Sb_Sn (next to 4 Sn and 2 Te) in tetragonal Sn₃Te (P4/mmm) (1 of 24 replaced) was studied in r2SCAN meta-GGA, where its lattice parameter along the a axis equals 4.394 Å, its cell parameter along the c axis equals 6.225 Å, its average nearest-neighbor distance at the 6-coordinate dopant site equals 3.106 Å and its change in average atomic volume equals 0.157 %. Sn_Mg (site 2 of 3) in hexagonal InMg₇ (P6̄m2) (dopant: Sn, 4.76%) was studied in r2SCAN meta-GGA, where its lattice parameter along the a axis equals 6.367 Å, its cell parameter along the c axis equals 5.172 Å, its average nearest-neighbor distance at the 12-coordinate dopant site equals 3.190 Å and its change in average atomic volume equals 0.437 %. Ge_In (site 3 of 3) in tetragonal ordered In₀.₇₅Ga₀.₂₅As (P4̄m2) (1 of 12 replaced) was studied in r2SCAN meta-GGA, where its lattice parameter along the a axis equals 4.237 Å, its cell parameter along the c axis equals 23.98 Å, its average nearest-neighbor distance at the 4-coordinate dopant site equals 2.514 Å and its change in average atomic volume equals -0.382 %. Within HSE06 hybrid DFT, orthorhombic Rb₂K₄AsBi (Amm2) is found to have a lattice parameter along the a axis of 10.59 Å, a unit cell dimension b of 6.214 Å, a cell parameter along the c axis of 10.75 Å, a mass per unit volume of 2.870 g/cm³, a nearest-neighbor distance averaged over all atoms of 3.480 Å and an As–neighbour distance averaged over the 11 closest atoms of 3.768 Å.